DFT results

| Formula | Space group | Functional | Result |
|---|---|---|---|
| Sc₂FeMnO₆ | P31m | r²SCAN+U | heat of formation -2.9 eV atom⁻¹ |
| PdMn₃Si | P2₁2₁2₁ | DFT-r2SCAN | shear modulus G 55 GPa; modulus of elasticity 143 GPa |
| TiLiO₂ | I4₁/amd | DFT-r2SCAN | t_max (frontier d bands) 0.519 eV; spread in frontier d-orbital energies εd 0.19 eV; frontier d-band width W 3.20 eV; dimensionality of the network of ions linked by large transfer integrals 3 |
| BeAs₂O₆ | C2 | r²SCAN+rVV10 | magnetic moment 0.0 μB/atom |